Computed values

[r²SCAN+U] triclinic Ag2Mn3(P2O7)2 (P-1): net magnetic moment μ = 0.00 Bohr magnetons per atom
[r2SCAN] SrIn2 (P63/mmc): net magnetic moment μ = 0.00 Bohr magnetons per atom
[r²SCANh] orthorhombic LiMg2MnN4 (Pmn21): net magnetic moment μ = 0.00 Bohr magnetons per atom
[r2SCAN] rhombohedral YRhW3O12 (R-3): net magnetic moment μ = 0.00 Bohr magnetons per atom
[r²SCAN+rVV10] monoclinic Sr3ZrSe5 (C2/m): net magnetic moment μ = 0.00 Bohr magnetons per atom
[r²SCAN+rVV10] tetragonal AgCd2FeTe4 (I-42m): net magnetic moment μ = 0.00 Bohr magnetons per atom
[r²SCAN+rVV10] trigonal Cu3Ga2Sb3 (P3): net magnetic moment μ = 0.00 Bohr magnetons per atom
[r2SCAN] orthorhombic PdRu2O4 (Ima2) (remark: the magnetic order is undecided): net magnetic moment μ = 0.00 Bohr magnetons per atom
[r2SCAN] triclinic MgZnGeO3 (P-1): net magnetic moment μ = 0.00 Bohr magnetons per atom
[r2SCAN] monoclinic Ag2MgGeS4 (Pc): net magnetic moment μ = 0.00 Bohr magnetons per atom
[r2SCAN] triclinic SbB2O2F5 (P-1): net magnetic moment μ = 0.00 Bohr magnetons per atom
[r²SCAN+U] hexagonal CuFeSc2O5 (P-6m2): net magnetic moment μ = 0.00 Bohr magnetons per atom
[r2SCAN] MgBeMo2N4 (P3m1): net magnetic moment μ = 0.00 Bohr magnetons per atom
[r2SCAN] ZnGa2SnN4 (Pna21): net magnetic moment μ = 0.00 Bohr magnetons per atom
[r²SCAN+rVV10] monoclinic TiPt3Sb5 (P21/c) (remark: the magnetic order is undecided): net magnetic moment μ = 0.00 Bohr magnetons per atom
[r²SCAN+rVV10] monoclinic GeV2O7 (P21/c): net magnetic moment μ = 0.00 Bohr magnetons per atom